a-InGaZnO4, In atom (bonded to 6 O; 3.52 Å from the defect) at an O vacancy holding two H (charge 0; as two H on metals; the missing O was bonded to 2 In, 1 Ga and 1 Zn; nearest metals In at 2.1 Å, Zn at 2.2 Å, Ga at 2.3 Å, In at 2.6 Å and Zn at 3.0 Å) by HSE06 on r2SCAN geometries (remark: such values missed their lab check, which had only other elements; a learned potential made the glass) -> quadrupole coupling C_Q of ¹¹⁵In -247 MHz